Simulation summary

GaN (wurtzite, P6_3mc), (0001)-oriented film, -3% biaxial strain | r²SCAN (remark: not checked against measurements) | static permittivity perpendicular to c (at fixed strain): 8.88 | static permittivity along c (at fixed strain): 10.28
Al0.67Sc0.33N (wurtzite), Y content 12.5% of cation sites, zero pressure, one Al26Sc16Y6N48 SQS | GGA-PBEsol | static permittivity perpendicular to c (at fixed strain): 10.98 | static permittivity along c (at fixed strain): 16.39
wurtzite AlN with Be on 4.17% of the cation sites and O on 4.17% of the anion sites, stress-free, one quasi-random Al46Be2N46O2 cell | LDA | static permittivity perpendicular to c (at fixed strain): 8.16 | static permittivity along c (at fixed strain): 9.52
wz-GaN:Zn,Zr with 16.7% Zn and 16.7% Zr as percentages of all cation sites, zero pressure, one Ga32Zn8Zr8N48 SQS | r²SCAN (remark: not checked against measurements) | static permittivity perpendicular to c (at fixed strain): 11.37 | static permittivity along c (at fixed strain): 14.95
Al0.83Sc0.17N (wurtzite), In content 16.7% of cation sites, zero pressure, one Al32Sc8In8N48 SQS | GGA-PBEsol | static permittivity perpendicular to c (at fixed strain): 9.82 | static permittivity along c (at fixed strain): 11.99
wurtzite AlN with In on 8.33% of the cation sites, with the dopants filling adjacent basal planes in turn, stress-free, Al44In4N48 cell | r²SCAN+rVV10 | static permittivity perpendicular to c (at fixed strain): 8.10 | static permittivity along c (at fixed strain): 9.40
wurtzite AlN with Mg on 4.17% of the cation sites and O on 4.17% of the anion sites, stress-free, one quasi-random Al46Mg2N46O2 cell | HSE | static permittivity perpendicular to c (at fixed strain): 7.68 | static permittivity along c (at fixed strain): 9.21
ZnO (wurtzite), Mg content 33.3% of cation sites, (0001) thin film under +2% biaxial strain, one quasirandom Zn32Mg16O48 supercell | r²SCAN+rVV10 (remark: not checked against measurements) | static permittivity perpendicular to c (at fixed strain): 7.53 | static permittivity along c (at fixed strain): 8.96